{"compound": "amorphous InGaZnO4 quenched at 3 K/ps", "system": "O atom (bonded to 1 In and 2 Ga; 3.04 Å from the defect) at an O vacancy holding one H (charge +1; as H on metal; the missing O was bonded to 1 In, 1 Ga and 1 Zn; nearest metals In at 1.7 Å, Ga at 2.1 Å, Zn at 2.2 Å, Zn at 2.8 Å and Ga at 3.0 Å)", "method": "HSE06 on r2SCAN geometries", "remark": "such values missed their lab check; a learned potential made the glass", "¹⁷O quadrupolar coupling constant C_Q [MHz]": 4.86}